linear response in PBEsol gives orthorhombic LiPd3H4 [Pbam] an electron-phonon coupling constant λ of 0.87.
DFT-r2SCAN gives hexagonal TiWNi6 [P-6m2] a net magnetic moment μ of 0.0 μB/atom.
Boltzmann equation in the hybrid HSE06 gives hexagonal W2Be2C3 [P6_3/mmc] (temperature: 300) (remark: without scattering by electrons; metallic, and in good metals electrons carry most of the heat; the lattice part leaves out scattering by electrons, so may be too high) a HSE06-BTE ⟨κl⟩ at room temperature of 105.65 W m⁻¹ K⁻¹, a smallest eigenvalue of κ_lat (HSE06, phonon BTE, T = 300 K) of 41.33 W m⁻¹ K⁻¹ and a max-to-min anisotropy ratio of the phonon thermal conductivity at room temperature from HSE06 BTE calculations of 3.33.
phonons at Γ and the response to a field (r2SCAN) gives tetragonal NaHg2InTe4 [I-4] (temperature: 600, bands: hse06, carriers: holes, doping: 19) a relative permittivity εr (static, AMSET input) of 16.0 and an effective polar-optical-phonon (POP) energy of 11 meV.
r2SCAN+D4 gives the (010) surface of (BF3)(SOF2)(CF4)2 [P1] a specific surface energy of 0.1 J/m².
r2SCAN+rVV10 gives Ba2PbInO6 [Fm-3m] an E_f of -2.0 eV per atom.
DFT-r2SCAN predicts that Li2Cu5S5 [P63/mmc] has a reflectance difference between polarizations at 633 nm of 30 points, an average interband ε2 from 800 to 2500 nm of 9.2, a spectrally averaged (700–1350 nm) volume-normalised absorption of a small nanosphere in water of 29.8 μm² per μm³ and a spectrally averaged (400–700 nm) volume-normalised absorption of a small nanosphere in water of 14.3 μm² per μm³.
DFT-r2SCAN gives the (100) surface of K2Hf3O6(O2) [P21/m] a VBM depth below vacuum of 3.2 eV.
DFT-r2SCAN gives CaCeNb2O8 [C2] a G of 55.8 GPa and an elastic modulus of 147 GPa.
r2SCAN+rVV10 predicts that Ga2Te3 [Cc] has an incompressibility of 31 GPa.
derived from Berry phases for the Born charges (r2SCAN+U) gives cubic Ba2VWO6 [Fm-3m] a largest principal Born effective charge of W of 8.51 e.
r2SCAN's bands fitted to HSE06's (with spin-orbit coupling) predicts that alpha-tin monosulfide (temperature: 300, bands: hse06, carriers: holes, doping: 19) has a HSE06+SOC band gap of the bands used of 1.16 eV.